Simulation summary

Q: What does r²SCAN give for tetragonal La2Ir3PtGa4 (P-4m2, #115)?
A: The La 5d electron count per atom (filled states) is 2.0, the occupied La 5d band centre relative to E_F is -3.03 eV, the La 4f electron count per atom (filled states) is 0.2, the occupied La 4f band centre relative to E_F is -2.07 eV, the Ir 5d electron count per atom (filled states) is 8.1 and the occupied Ir 5d band centre relative to E_F is -2.67 eV.